Simulation summary

Within PBE0-D3(BJ)/SMD//B3LYP-D4, the reaction of H$_2$O with Ge(OH)$_3$(OGeH$_3$) in water to give GeH$_3$(OH) and Ge(OH)$_4$ (undissociated species, c = 1 mol/L, pure H2O as implicit solvent only) (remark: checked against only a few measurements) is found to have a Gibbs energy of reaction at 25 °C of -2.0 kJ/mol.